Calculated properties

ωB97X-D3(BJ) predicts that the gas-phase ligand exchange WO(C2H5)F3 + Zn(C2H5)2 → WO(C2H5)2F2 + Zn(C2H5)F has an activation entropy at 298 K and 1 bar (from separated reactants, singlet path) of -197.3 J/(mol K) and a zero-point contribution to the activation enthalpy (from separated reactants, singlet path) of 3.7 kJ/mol.
DFT-HSE06 predicts that a lanthanum-for-aluminum substitution paired with a gallium-for-aluminum substitution in corundum (Al2O3) (charge +2, spin 1, about C1 symmetry, nucleus: Ga with 5 O at 1.82 to 2.13 Å, part of the defect, 2.37 Å from the atom with the most spin) has a quadrupole coupling eQVzz/h of ⁶⁹Ga of 29.5 MHz, a field-gradient asymmetry η of 0.73, a net spin on the atom (in its Voronoi cell) of -0.006 electrons, a net s spin on the atom (in its PAW sphere) of -0.003 electrons, a net p spin on the atom (in its PAW sphere) of -0.007 electrons and a net d spin on the atom (in its PAW sphere) of 0.001 electrons.
dielectric-dependent range-separated hybrid r2SCAN gives an adatom of Sb on free-standing monolayer GaSe (remark: such values missed their lab check) a transition level above valence band (+1/0) of 1.51 eV, a transition level below conduction band (+1/0) of 2.23 eV and a transition level relative to the vacuum level (+1/0) of -5.29 eV.
DFT-HSE06 predicts that a tin-for-silicon substitution paired with an arsenic-for-silicon substitution in alpha-quartz SiO2 (P3221) (charge 0, spin 1/2, about C1 symmetry, nucleus: As with 4 O at 1.74 to 1.83 Å, part of the defect and with the most spin) (remark: this charge is never the stable one; the isotropic part lacks core polarization; in a test radical the isotropic part was over 25% off the all-electron value) has a principal ⁷⁵As hyperfine value (smallest in size) of 4040 MHz, a principal ⁷⁵As hyperfine value (middle in size) of 4080 MHz and a principal ⁷⁵As hyperfine value (largest in size) of 4357 MHz.
HSE06-D3(BJ)//r2SCAN+rVV10 with a ωB97M-V cluster correction predicts that the reaction O-H* + Zr(NMe2)4 → O-Zr(NMe2)3* + HNMe2 (first ligand exchange) on Si(100)-(2×1), with one OH and one H on each dimer, and every OH on the same side of the row (1.18 nm² cell) (remark: not checked against measurements; other bonds change too) has a reaction energy (from the separated reactants to the separated products) of -1.75 eV, a reaction energy (from the separated reactants to the adsorbed products, before desorption) of -2.98 eV and a desorption energy of the gaseous product of 1.24 eV.
HISS predicts that interstitial H near the interfaces of HfO2 on an interfacial SiO2 layer on Si(001) (2.8 Å into a-SiO2 from interface 3, where SiO2 meets HfO2 (second interface), +1 charge: 1 O neighbour(s), -1 charge: 1 Si neighbour(s)) (remark: one site in one model; includes a wider rearrangement of the stack; its rebonding leaves an atom further out short of a bond; the same calculation in HSE06 missed its lab check) has a transition level above valence band of Si (+1/-1) of 0.92 eV.
DFT-r2SCAN gives a Zn atom (bonded to 6 O; 3.66 Å from the defect) at two interstitial H from a split H2 (charge 0; as one H on metal and a hydroxyl; the metals nearest to either H are Zn at 1.7 Å, In at 2.1 Å, Zn at 2.5 Å, Zn at 2.5 Å and In at 2.7 Å) in amorphous InGaZnO4 (cooled at 270 K/ps) (remark: such values missed their lab check; a learned potential made the glass) a quadrupole coupling C_Q of ⁶⁷Zn of 11.7 MHz and a field-gradient asymmetry η of 0.88.
a mean-field microkinetic model on rev-vdW-DF2 (worse than guessing on published processes) predicts that a W(110) substrate under thermal ALD cycles of tungstenocene dihydride followed by O3 (doses: 10 Pa for 2 s then 100 Pa for 10 s, with 5 s purges) (remark: this model missed its lab check; the growth of metal is probably false, as such processes give oxides; the precursor already loosens a ligand as it lands; the model has no sink for the precursor's carbon, so any that stays limits growth; saturation is unsure, as dense layers rebuild the surface; self-limited growth) has a net W growth per cycle (300 °C) of 1.8 atoms/nm² and a net W growth per cycle (400 °C) of 1.8 atoms/nm².
r2SCAN-D4//ωB97X-D3(BJ) gives the exchange reaction SnCl2(g) + Ga(CH3)3(g) → Sn(CH3)Cl(g) + Ga(CH3)2Cl(g) (remark: not checked against measurements) a reaction enthalpy at 298 K of 8.2 kJ/mol.
DFT-r2SCAN gives polar orthorhombic (Pca21) HfO2 with Be on 3.12% of the cation sites and compensating vacancies on 1.56% of the O sites (in-plane cell vectors of the polar phase's (001) plane scaled by 0% biaxial strain, own orientation of lowest energy, one special quasi-random Hf31BeO63 cell) (remark: not checked against measurements) an energy relative to the polar Pca21 film of 0.0 meV per formula unit.
r2SCAN-D4//ωB97X-D3(BJ) predicts that gaseous PCl2(NiPr2) (name: dichloro(diisopropylamino)phosphine) (remark: not checked against measurements) has a vertical ionization energy of 8.50 eV, an adiabatic electron affinity of 1.00 eV and an anion vertical detachment energy of 3.12 eV.
PBEsol at r2SCAN's lattice gives a nitrogen-for-oxygen substitution paired with a germanium-for-yttrium substitution in C-type Y2O3 (charge +1, C1 symmetry, local vibrational mode: the 2nd highest of 4, mainly a stretch of Ge-N) (remark: its lab check passed, but had no case like this) a harmonic wavenumber of 622 cm-1.